product complex of the gas-phase ligand exchange Ir(acac)3 + BH3 → IrH(acac)2 + BH2OC(CH3)(CHC(CH3)(O)), singlet; acac: acetylacetonate; ωB97M-V//ωB97X-D3(BJ) (remark: not checked against measurements); relative enthalpy at 298 K (vs. separated reactants): -143.3 kJ/mol
prereaction complex for gas-phase formation of SnF₄ and CH₄ from Sn(CH₃)F₃ and HF by protonolysis, in the singlet electronic state; PBE0-D3(BJ)//ωB97X-D3(BJ) (remark: not checked against measurements); relative enthalpy at 298 K (vs. separated reactants): -27.6 kJ/mol
the reactant complex of the gas-phase ligand exchange GaHF2 + AlH3 → GaH2F + AlH2F, singlet; PBE0-D3(BJ)//ωB97X-D3(BJ) (remark: not checked against measurements); relative enthalpy at 298 K (vs. separated reactants): -90.6 kJ/mol
product complex of the gas-phase protolysis NiCp(NO) + CH3OH → Ni(CH3O)(NO) + CpH, in the singlet electronic state; PBE0-D3(BJ)//ωB97X-D3(BJ) (remark: not checked against measurements; spin-contaminated); relative enthalpy at 298 K (vs. separated reactants): 83.3 kJ/mol
the reactant complex of the gas-phase ligand exchange RuCl2(CO)3 + Zn(C2H5)2 → Ru(C2H5)Cl(CO)3 + Zn(C2H5)Cl, singlet; PBE0-D3(BJ)//ωB97X-D3(BJ) (remark: not checked against measurements); relative enthalpy at 298 K (vs. separated reactants): -54.9 kJ/mol
product complex of the gas-phase abstraction MoO2(acac)2 + OH → MoO2(CH3C(O)CHC(CH2)O)(acac) + H2O, doublet; acac: acetylacetonate; r2SCAN-D4//ωB97X-D3(BJ) (remark: not checked against measurements); relative enthalpy at 298 K (vs. separated reactants): -144.2 kJ/mol
post-reaction complex of the gas-phase protolysis InHCl₂ + H₂ → InH₂Cl + HCl, in the singlet electronic state; ωB97M-V//ωB97X-D3(BJ) (remark: not checked against measurements); relative enthalpy at 298 K (vs. separated reactants): 64.9 kJ/mol
prereaction complex for gas-phase formation of Zr(NH₂)₃F and HF from Zr(NH₂)₂F₂ and NH₃ by protonolysis, in the singlet electronic state; ωB97M-V//ωB97X-D3(BJ) (remark: not checked against measurements); relative enthalpy at 298 K (vs. separated reactants): -73.9 kJ/mol